Computed values

[rev-vdW-DF2//PBE0-D3(BJ)] gas-phase reaction cyclo[C(CH2)CHCHCHCH] → cyclo[C(CH2)CHCCHCH] + H (remark: not checked against measurements): ΔH_r(T = 298 K) = 481.0 kJ/mol
[RPBE//PBE0-D3(BJ)] the gas-phase reaction CH2C(NH2)NH2 → CH2CNH2 + NH2 (remark: not checked against measurements): ΔH_r(T = 298 K) = 379.9 kJ/mol
[CCSD(T)//PBE0-D3(BJ)] gas-phase reaction WO2Cl → WOCl + O (remark: not checked against measurements): ΔH_r(T = 298 K) = 683.6 kJ/mol
[PW6B95-D3(BJ)//ωB97X-D3(BJ)] the gas-phase oxygen transfer Ir(MeCp) + N2O → IrO(MeCp) + N2 (remark: the same calculation in ωB97M-V missed its lab check on transition metals' reaction enthalpies; strong spin-orbit coupling is left out): ΔH_r(T = 298 K) = -469.5 kJ/mol
[r2SCAN-D4//PBE0-D3(BJ)] the gas-phase reaction Al(nBu)Cl2 → AlHCl2 + C4H8, C4H8: 1-butene (remark: not checked against measurements): 298 K reaction enthalpy = 132.3 kJ/mol
[ωB97M-V//ωB97X-D3(BJ)] bimolecular gas-phase abstraction step H + SiH2Cl2 → SiH2Cl + HCl: ΔH_r(T = 298 K) = 37.3 kJ/mol, reaction Gibbs energy Δ_rG at 100 °C and 1 bar = 19.5 kJ/mol, reaction Gibbs energy Δ_rG at 200 °C and 1 bar = 15.0 kJ/mol, reaction Gibbs energy Δ_rG at 300 °C and 1 bar = 10.7 kJ/mol, reaction Gibbs energy Δ_rG at 400 °C and 1 bar = 6.6 kJ/mol
[r2SCAN-D4//ωB97X-D3(BJ)] W(CO)5 + NH3 → WH(NH2)(CO)5 (gas phase, oxidative addition) (remark: the same calculation in ωB97M-V missed its lab check on transition metals' reaction enthalpies): ΔH_r(T = 298 K) = 16.7 kJ/mol
[r2SCAN-D4//PBE0-D3(BJ)] gas-phase reaction Al(NEtMe)3 + NH3 → Al(NH2)(NEtMe)2 + HNEtMe (remark: not checked against measurements): 298 K reaction enthalpy = -6.2 kJ/mol
[PW6B95-D3(BJ)//ωB97X-D3(BJ)] gas-phase reaction HfCp2Cl2 + Si(O)(OSiH3)2 → Hf(OSi(OSiH3)2(cyclo[CHCHCHCHCH]))CpCl2, second reactant: a molecular model of a silanone, which is an Si=O; surface modeled: silica (remark: not checked against measurements): ΔH_r(T = 298 K) = -232.7 kJ/mol
[rev-vdW-DF2//PBE0-D3(BJ)] gas-phase reaction cyclo[C(CHCH2)CHCHCHCHCH] → cyclo[C(CCH)CHCHCHCHCH] + H2 (remark: not checked against measurements): ΔH_r(T = 298 K) = 168.5 kJ/mol
[CCSD(T)//ωB97X-D3(BJ)] gas-phase reaction CH3CH2OH + SiH(NH2)3 → H2 + Si(NH2)3(OCH2CH3), second reactant: a molecular model of a hydride on nitride; surface modeled: silicon nitride (remark: not checked against measurements): ΔH_r(T = 298 K) = -112.5 kJ/mol
[ωB97M-V//ωB97X-D3(BJ)] the gas-phase protolysis WCl6 + N2H4 → W(NH2NH)Cl5 + HCl (remark: this method missed its lab check on transition metals' reaction enthalpies): ΔH_r(T = 298 K) = -69.2 kJ/mol, reaction Gibbs energy Δ_rG at 100 °C and 1 bar = -66.3 kJ/mol, reaction Gibbs energy Δ_rG at 200 °C and 1 bar = -66.1 kJ/mol, reaction Gibbs energy Δ_rG at 300 °C and 1 bar = -66.1 kJ/mol, reaction Gibbs energy Δ_rG at 400 °C and 1 bar = -66.3 kJ/mol
[optB88-vdW//PBE0-D3(BJ)] gas-phase reaction CF3CHCHC(CF3)O → CF2CCHC(CF3)O + HF (remark: not checked against measurements): ΔH_r(T = 298 K) = 168.7 kJ/mol
[PBE0-D3(BJ)] gas-phase reaction Mo(EtCp)2H2 + NH3 → Mo(EtCp)2H(NH2) + H2 (remark: not checked against measurements): 298 K reaction enthalpy = 68.4 kJ/mol, ΔS(298 K, 1 bar) for the reaction = -31 J/(mol K)
[PW6B95-D3(BJ)//ωB97X-D3(BJ)] gas-phase abstraction Ru(CH2CHCHCH2)(PhEt) + CH3 → Ru(cyclo[C(CHCH3)CHCHCHCHCH])(CH2CHCHCH2) + CH4, PhEt: ethylbenzene (remark: the same calculation in ωB97M-V missed its lab check on transition metals' reaction enthalpies): ΔH_r(T = 298 K) = -75.4 kJ/mol
[r2SCAN+rVV10//PBE0-D3(BJ)] gas-phase reaction MoO2I2 → MoOI2 + O (remark: not checked against measurements): ΔH_r(T = 298 K) = 623.7 kJ/mol
[RPBE//PBE0-D3(BJ)] gas-phase reaction CH3CH(CH3)CH(CH3)CH3 → 2 CH3CHCH3 (remark: not checked against measurements): ΔH_r(T = 298 K) = 271.6 kJ/mol
[PW6B95-D3(BJ)//ωB97X-D3(BJ)] gas-phase reaction WF6 + Si(OOH)(OSiH3)3 → W(OOSi(OSiH3)3)F5 + HF, second reactant: a molecular model of a hydroperoxide; surface modeled: silica (remark: not checked against measurements): ΔH_r(T = 298 K) = 18.0 kJ/mol
[ωB97M-V//ωB97X-D3(BJ)] gas-phase ligand exchange TiCpCl3 + BH3 → TiHCpCl2 + BH2Cl (remark: not checked against measurements): ΔH_r(T = 298 K) = 42.6 kJ/mol, reaction Gibbs energy Δ_rG at 100 °C and 1 bar = 40.5 kJ/mol, reaction Gibbs energy Δ_rG at 200 °C and 1 bar = 40.1 kJ/mol, reaction Gibbs energy Δ_rG at 300 °C and 1 bar = 39.7 kJ/mol, reaction Gibbs energy Δ_rG at 400 °C and 1 bar = 39.4 kJ/mol
[ωB97M-V//PBE0-D3(BJ)] gas-phase reaction TiCp2Me2 + HF → TiCpMe2F + CpH (remark: not checked against measurements): 298 K reaction enthalpy = -42.8 kJ/mol, ΔG (298 K, 1 bar) = -62 kJ/mol, ΔG (500 K, 1 bar) = -75 kJ/mol, ΔG (700 K, 1 bar) = -87 kJ/mol
[CCSD(T)//PBE0-D3(BJ)] gas-phase reaction SbH3 + H2O → SbH2(OH) + H2 (remark: not checked against measurements): 298 K reaction enthalpy = 20.4 kJ/mol
[PBE0-D3(BJ)] the gas-phase reaction Co(dmap)2 + H2O → Co(OH)(dmap) + Hdmap, dmap: 1-dimethylamino-2-propoxo (remark: not checked against measurements): 298 K reaction enthalpy = 73.7 kJ/mol, ΔS(298 K, 1 bar) for the reaction = 92 J/(mol K)
[rev-vdW-DF2//PBE0-D3(BJ)] the gas-phase reaction SiI3N(C(CH3)(NCH(CH3)2))(CH(CH3)2) → SiI3NHCH(CH3)2 + CH3CH(CH3)NCCH2 (remark: not checked against measurements): ΔH_r(T = 298 K) = 136.9 kJ/mol
[CCSD(T)//ωB97X-D3(BJ)] abstraction reaction AlH(CH3)2 + NH2 → Al(CH3)2 + NH3 in the gas phase: ΔH_r(T = 298 K) = -88.9 kJ/mol
[r2SCAN-D4//PBE0-D3(BJ)] gas-phase reaction Ir(MeCp)(cod) + H2 → IrH(cod) + MeCpH, cod: 1,5-cyclooctadiene (remark: not checked against measurements): 298 K reaction enthalpy = 225.6 kJ/mol
[r2SCAN-D4//PBE0-D3(BJ)] gas-phase reaction IrF6 → IrF5 + F (remark: not checked against measurements): ΔH_r(T = 298 K) = 362.9 kJ/mol
[PW6B95-D3(BJ)//ωB97X-D3(BJ)] gas-phase protolysis Ru(C2H5)Cp(CO)2 + HCl → Ru(C2H5)Cl(CO)2 + CpH (remark: the same calculation in ωB97M-V missed its lab check on transition metals' reaction enthalpies): ΔH_r(T = 298 K) = 96.8 kJ/mol
[ωB97M-V//PBE0-D3(BJ)] gas-phase reaction CH3C(CH3)NH → CH3C(CH3)N + H (remark: not checked against measurements): ΔH_r(T = 298 K) = 377.3 kJ/mol
[PBE0-D3(BJ)//ωB97X-D3(BJ)] gas-phase reaction Hf(N(CH3)2)3Cp + cyclo[OSiH2OSiH2] → Hf(OSiH2OSiH2N(CH3)2)(N(CH3)2)2Cp, second reactant: a molecular model of a siloxane ring of two Si; surface modeled: silica (remark: not checked against measurements): ΔH_r(T = 298 K) = -198.0 kJ/mol
[CCSD(T)//ωB97X-D3(BJ)] gas-phase reaction SiCl(CH3)3 + HOSiH2OSiH2OH → Si(CH3)3(OSiH2OSiH2OH) + HCl, second reactant: a molecular model of a pair of neighbouring silanols; surface modeled: silica (remark: not checked against measurements): ΔH_r(T = 298 K) = -18.6 kJ/mol
[ωB97M(2)//PBE0-D3(BJ)] the gas-phase reaction AlMeCl2 + H2O → AlMeCl(OH) + HCl (remark: not checked against measurements): 298 K reaction enthalpy = 17.3 kJ/mol
[r2SCAN-D4//PBE0-D3(BJ)] gas-phase reaction Si(iBu)F3 → SiHF3 + Me2C=CH2 (remark: not checked against measurements): 298 K reaction enthalpy = 126.2 kJ/mol